Calculated properties

When rhombohedral Sc3SbSTe5 in R3m is calculated with r²SCAN+D3(BJ), the theoretical density is 5.287 g/cm3, the mean NN distance is 2.831 angstrom, the length of lattice vector a is 4.100 angstrom and the unit-cell parameter c is 59.96 angstrom.
We ran DFT (PBEsol) on tetragonal Hg7Cu in I4/mmm and found that its theoretical density is 14.43 g/cm3, its mean NN distance is 3.018 angstrom, its length of lattice vector a is 4.312 angstrom, its unit-cell parameter c is 18.16 angstrom and its Hg-site bond length averaged over the 12 nearest neighbours is 3.117 angstrom.
When trigonal LuInCr2O8 in P-3m1 is calculated with DFT (PBEsol), the theoretical density is 4.323 g/cm3, the mean NN distance is 1.782 angstrom, the length of lattice vector a is 5.665 angstrom, the unit-cell parameter c is 7.212 angstrom and the Lu-site bond length averaged over the 6 nearest neighbours is 2.179 angstrom.
We ran DFT (PBEsol) on monoclinic Ni2Pd8Ga in C2/m and found that its theoretical density is 11.36 g/cm3, its mean NN distance is 2.612 angstrom, its length of lattice vector a is 13.60 angstrom, its lattice constant b is 3.868 angstrom, its unit-cell parameter c is 5.995 angstrom and its interaxial angle β in the conventional cell is 105.6 °.